Simulation summary

Ba3HfTi2O9 (Amm2), -1.5% (010) biaxial strain / r²SCAN / maximum distance from Hf to its first-shell neighbors 2.073 Å / perpendicular strain ε_⊥ along the (010) normal 0.809 %
hafnium trisulfide (P2_1/m), ε_[010] = +1%, uniaxial / HSE06+D3 / maximum distance from Hf to its first-shell neighbors 2.693 Å / mean strain normal to the load axis -0.223 %
Hf4Mn (Ibam), +1% biaxial strain in the (001) plane / GGA-PBEsol / maximum distance from Hf to its first-shell neighbors 3.491 Å / perpendicular strain ε_⊥ along the (001) normal -1.163 %
HfSnPt2S8 (P2/m), +2% biaxial strain in the (001) plane / r2SCAN+rVV10 / maximum distance from Hf to its first-shell neighbors 2.581 Å / perpendicular strain ε_⊥ along the (001) normal -2.504 %
Sr3Ca3HfO8 (C2/m), ε_[001] = -1%, uniaxial / HSE / maximum distance from Hf to its first-shell neighbors 2.119 Å / mean strain normal to the load axis 0.228 %
HfTi2Ga4 (Immm), at 4 GPa / r²SCAN / maximum distance from Hf to its first-shell neighbors 3.137 Å / volume change -2.974 %
TiHf2TaSi4 (Pmmm), ε_[100] = -0.75%, uniaxial / r²SCAN / maximum distance from Hf to its first-shell neighbors 3.047 Å / mean strain normal to the load axis 0.223 %
Hf3InP (Cmcm) / r²SCAN / maximum distance from Hf to its first-shell neighbors 2.503 Å
Hf2CoSi2 (C2/m), +1.5% biaxial strain in the (001) plane / r²SCAN / maximum distance from Hf to its first-shell neighbors 3.429 Å / perpendicular strain ε_⊥ along the (001) normal -0.884 %
Cu2MnHfS4 (I-42m), +1% biaxial strain in the (010) plane / HSE / maximum distance from Hf to its first-shell neighbors 2.411 Å / perpendicular strain ε_⊥ along the (010) normal -0.949 %
BaHfSb2O8 (C2/m), +1.5% (001) biaxial strain / HSE / maximum distance from Hf to its first-shell neighbors 2.092 Å / perpendicular strain ε_⊥ along the (001) normal -0.841 %
Sc5HfN5 (C2/m), external pressure of 3 GPa / r²SCAN / maximum distance from Hf to its first-shell neighbors 2.239 Å / volume change -1.503 %